Simulation summary

Task: estimate the r²SCAN+rVV10 result for a single Al adatom on monolayer WS2.
Answer: nearest-neighbour distance to S at the preferred adsorption site 2.53 Å, adatom height at the lowest-energy site, relative to the outermost atom of the clean surface 1.91 Å, Bader charge in the ground-state adsorption site 0.85 e and abs(μ_spin) on the adatom (Hirshfeld, lowest site) 0.16 Bohr magnetons